compound	symmetry	theory	mass that the first step takes up as S [%]
PdNiB	Pmn21, No. 31	r2SCAN	54.7